DFT results

formula, system, method, remark, solution energy (taking up monoclinic TaON and giving off monoclinic HfO2) [eV per Ta]
a free-standing (001) film of 6 cation layers cut from polar orthorhombic (Pca21) HfO2, "polar axis c, 1×2 cell, with 2 × (OH⁻ added on the positive face and H⁺ added on the negative face), doped with 1 Ta for Hf and 1 N for O per 52 Å² cell, dopants in the outermost cation layer at the polarization's negative face", one-shot HSE06 on r²SCAN+rVV10 orbitals and geometries, not checked against measurements; includes a lasting rearrangement of the host, -0.711